Simulation summary

Within HSE06 on r2SCAN geometries, a Zn atom (neighbours O at 1.89, 1.99, 2.01 and 2.02 Å; nearest metal Zn at 2.86 Å; 6.54 Å from the defect) at an O vacancy holding one H (charge 0; as H on metal; the missing O was bonded to 2 In and 1 Ga; nearest metals Ga at 2.1 Å, Ga at 2.3 Å, In at 2.5 Å, In at 2.7 Å and In at 3.4 Å) in InGaZnO4 in the amorphous phase (remark: a learned potential made the glass; it may ionize in a larger cell; this form is never the stable one in HSE06) is found to have a net s spin on the atom (in its PAW sphere) of 0.007 electrons, a net p spin on the atom (in its PAW sphere) of 0.004 electrons and a net d spin on the atom (in its PAW sphere) of 0.000 electrons.